## trigonal NaFeO$_6$I (11-20) (P312), 5.0 Å film
PBEsol results
γ$_{surf}$: 0.9 J m⁻²

## Ta3Nb5C4 (P3m1), Sc substituting for Ta (site 1 of 3), 1 in 12
r²SCAN+rVV10+SOC results
remark: doubtful: it includes the strain energy of another functional's geometry
substitutional energy: 0.5 eV